Simulation summary

formula, symmetry, case, functional, result
ilmenite-type CuVO3, R-3, electrons, HSE06 + SOC, largest ratio of power factor to scattering time at 300 K 30 ×10¹⁰ W/(m K² s); largest ratio of power factor to scattering time at 600 K 43 ×10¹⁰ W/(m K² s); largest ratio of power factor to scattering time at 900 K 45 ×10¹⁰ W/(m K² s)
Ag2F5, C2/m, -, DFT (r2SCAN), highest lattice vibrational frequency 624 cm⁻¹; zone-center wavenumber νLO of the highest longitudinal mode 610 cm⁻¹; average phonon frequency 242 cm⁻¹; Debye temperature θD from the average phonon frequency 464 K; width of the widest forbidden frequency range between phonon bands 45 cm⁻¹; vibrational energy at 0 K 44.9 meV per atom
TaMoN, P4/nmm, Mo 3d5/2 XPS peak, hybrid DFT (HSE06), binding energy relative to the Fermi level 226.68 eV
Ca2AgRuO6, R3, at 300 K, DFT (r2SCAN), cutoff frequency for 50% of the phonon heat transport in 100 nm grains 70 cm⁻¹; cutoff frequency for 90% of the phonon heat transport in 100 nm grains 170 cm⁻¹